DFT results

Task: estimate the r2SCAN+rVV10 result for an H-decorated MoS₂ single layer, 5.7 H adatoms per nm² (periodic surface cell, 1.40 nm² in area) (remark: from a provisional projection; this coverage is unstable against its neighbours, or a lower structure was missed).
Answer: baseline mean ICOHP per surviving Mo–S back bond, prior to modification, surface Mo that goes on to bond 1 added H -3.46 eV and avg. ICOHP (Mo–S back bonds, intact), after modification, surface Mo bound to 1 added H -3.27 eV